DFT results

Y<sub>4</sub>Ru<sub>3</sub> (space group I-43m, #217) by r2SCAN => ⟨q<sub>Bader</sub>⟩(Y) 1.43 e, ⟨q<sub>Bader</sub>⟩(Ru) -1.90 e
Co3RuAl4 (space group P4/mmm) by r2SCAN => ⟨q<sub>Bader</sub>⟩(Co) -1.90 e, ⟨q<sub>Bader</sub>⟩(Ru) -2.32 e, ⟨q<sub>Bader</sub>⟩(Al) 2.01 e
Y<sub>3</sub>AuSn<sub>3</sub> (space group C2/m, #12) by r2SCAN => ⟨q<sub>Bader</sub>⟩(Y) 1.58 e, ⟨q<sub>Bader</sub>⟩(Au) -1.43 e, ⟨q<sub>Bader</sub>⟩(Sn) -1.11 e
SrCuIn (space group P21/m) by r2SCAN => ⟨q<sub>Bader</sub>⟩(Sr) 1.26 e, ⟨q<sub>Bader</sub>⟩(Cu) -0.57 e, ⟨q<sub>Bader</sub>⟩(In) -0.69 e
NaInWF<sub>6</sub> (space group P-31c, #163) by r2SCAN+U => ⟨q<sub>Bader</sub>⟩(Na) 0.91 e, ⟨q<sub>Bader</sub>⟩(In) 0.99 e, ⟨q<sub>Bader</sub>⟩(W) 2.73 e, ⟨q<sub>Bader</sub>⟩(F) -0.77 e
V<sub>4</sub>Mo<sub>5</sub> (space group C2/m, #12) by r2SCAN => ⟨q<sub>Bader</sub>⟩(V) 0.63 e, ⟨q<sub>Bader</sub>⟩(Mo) -0.50 e
LaTa3O9 (space group P21/m) by r2SCAN => ⟨q<sub>Bader</sub>⟩(La) 2.25 e, ⟨q<sub>Bader</sub>⟩(Ta) 3.05 e, ⟨q<sub>Bader</sub>⟩(O) -1.27 e
SrAu(SeO<sub>3</sub>)<sub>2</sub> (space group C2/c, #15) by r2SCAN => ⟨q<sub>Bader</sub>⟩(Sr) 1.71 e, ⟨q<sub>Bader</sub>⟩(Au) 0.89 e, ⟨q<sub>Bader</sub>⟩(Se) 2.03 e, ⟨q<sub>Bader</sub>⟩(O) -1.11 e
YAg6Zn6 (space group Immm) by r2SCAN => ⟨q<sub>Bader</sub>⟩(Y) 1.74 e, ⟨q<sub>Bader</sub>⟩(Ag) -0.35 e, ⟨q<sub>Bader</sub>⟩(Zn) 0.06 e
rubidium polyphosphate (space group P2<sub>1</sub>/c, #14) by r2SCAN => ⟨q<sub>Bader</sub>⟩(Rb) 0.91 e, ⟨q<sub>Bader</sub>⟩(P) 3.84 e, ⟨q<sub>Bader</sub>⟩(O) -1.58 e
Sr<sub>2</sub>NiCuGa<sub>2</sub> (space group Ibam, #72) by r2SCAN => ⟨q<sub>Bader</sub>⟩(Sr) 1.26 e, ⟨q<sub>Bader</sub>⟩(Ni) -0.58 e, ⟨q<sub>Bader</sub>⟩(Cu) -0.46 e, ⟨q<sub>Bader</sub>⟩(Ga) -0.74 e
Y8GeSb4Se3 (space group R-3m) by r2SCAN+rVV10 => ⟨q<sub>Bader</sub>⟩(Y) 1.74 e, ⟨q<sub>Bader</sub>⟩(Ge) -2.12 e, ⟨q<sub>Bader</sub>⟩(Sb) -1.79 e, ⟨q<sub>Bader</sub>⟩(Se) -1.54 e